rev-vdW-DF2 gives CH$_{2}$NH adsorbed on the Al/Ni-terminated NiAl(110) surface (remark: this method missed its lab check on binding energies) an adsorption Gibbs free energy ΔG$_{ads}$(T, p) at T = 200 °C and p = 10 Pa, harmonic approximation of 0.17 eV, an adsorption Gibbs free energy ΔG$_{ads}$(T, p) at T = 300 °C and p = 10 Pa, harmonic approximation of 0.44 eV and an adsorption Gibbs free energy ΔG$_{ads}$(T, p) at T = 400 °C and p = 10 Pa, harmonic approximation of 0.71 eV.
r2SCAN+rVV10//rev-vdW-DF2 gives adsorbed MoO$_{2}$ on Si-terminated Mo$_{3}$Si(110) (remark: the same calculation in rev-vdW-DF2 missed its lab check on binding energies) an adsorption Gibbs free energy ΔG$_{ads}$(T, p) at T = 200 °C and p = 10 Pa, harmonic approximation of -4.47 eV, an adsorption Gibbs free energy ΔG$_{ads}$(T, p) at T = 300 °C and p = 10 Pa, harmonic approximation of -4.18 eV and an adsorption Gibbs free energy ΔG$_{ads}$(T, p) at T = 400 °C and p = 10 Pa, harmonic approximation of -3.89 eV.
r2SCAN+rVV10//rev-vdW-DF2 gives N2O adsorbed on Ru(0001) (remark: the same calculation in rev-vdW-DF2 missed its lab check on binding energies; some starts fell apart, so it may be short-lived) an adsorption Gibbs free energy ΔG$_{ads}$(T, p) at T = 200 °C and p = 10 Pa, harmonic approximation of -0.29 eV, an adsorption Gibbs free energy ΔG$_{ads}$(T, p) at T = 300 °C and p = 10 Pa, harmonic approximation of -0.03 eV and an adsorption Gibbs free energy ΔG$_{ads}$(T, p) at T = 400 °C and p = 10 Pa, harmonic approximation of 0.22 eV.
r2SCAN+rVV10//rev-vdW-DF2 predicts that the MoOBr$_{4}$ adsorbate on Mo(110) (remark: the same calculation in rev-vdW-DF2 missed its lab check on binding energies; some starts fell apart, so it may be short-lived) has an adsorption Gibbs free energy ΔG$_{ads}$(T, p) at T = 200 °C and p = 10 Pa, harmonic approximation of -5.84 eV, an adsorption Gibbs free energy ΔG$_{ads}$(T, p) at T = 300 °C and p = 10 Pa, harmonic approximation of -5.56 eV and an adsorption Gibbs free energy ΔG$_{ads}$(T, p) at T = 400 °C and p = 10 Pa, harmonic approximation of -5.29 eV.
rev-vdW-DF2 gives cyclo[CH2CH2CH2CH2CHCH] adsorbed on Si-terminated C54-TiSi2(111) (remark: this method missed its lab check on binding energies) an adsorption Gibbs free energy ΔG$_{ads}$(T, p) at T = 200 °C and p = 10 Pa, harmonic approximation of 0.53 eV, an adsorption Gibbs free energy ΔG$_{ads}$(T, p) at T = 300 °C and p = 10 Pa, harmonic approximation of 0.80 eV and an adsorption Gibbs free energy ΔG$_{ads}$(T, p) at T = 400 °C and p = 10 Pa, harmonic approximation of 1.08 eV.
RPBE//rev-vdW-DF2 predicts that atomic I adsorbed on Ni/Si-terminated NiSi(010) (axes b < a < c) (remark: the same calculation in rev-vdW-DF2 missed its lab check on binding energies) has an adsorption Gibbs free energy ΔG$_{ads}$(T, p) at T = 200 °C and p = 10 Pa, harmonic approximation of -1.13 eV, an adsorption Gibbs free energy ΔG$_{ads}$(T, p) at T = 300 °C and p = 10 Pa, harmonic approximation of -0.93 eV and an adsorption Gibbs free energy ΔG$_{ads}$(T, p) at T = 400 °C and p = 10 Pa, harmonic approximation of -0.73 eV.
optB88-vdW//rev-vdW-DF2 gives c-CH(SiH$_{3}$)CHCHCHCH on CoSi$_{2}$(110) with mixed Co/Si termination (remark: the same calculation in rev-vdW-DF2 missed its lab check on binding energies) an adsorption Gibbs free energy ΔG$_{ads}$(T, p) at T = 200 °C and p = 10 Pa, harmonic approximation of 0.06 eV, an adsorption Gibbs free energy ΔG$_{ads}$(T, p) at T = 300 °C and p = 10 Pa, harmonic approximation of 0.36 eV and an adsorption Gibbs free energy ΔG$_{ads}$(T, p) at T = 400 °C and p = 10 Pa, harmonic approximation of 0.65 eV.
rev-vdW-DF2 predicts that a HCl adsorbate on γ-phase TiAl(110) with Al termination (remark: this method missed its lab check on binding energies) has an adsorption Gibbs free energy ΔG$_{ads}$(T, p) at T = 200 °C and p = 10 Pa, harmonic approximation of 0.70 eV, an adsorption Gibbs free energy ΔG$_{ads}$(T, p) at T = 300 °C and p = 10 Pa, harmonic approximation of 0.89 eV and an adsorption Gibbs free energy ΔG$_{ads}$(T, p) at T = 400 °C and p = 10 Pa, harmonic approximation of 1.08 eV.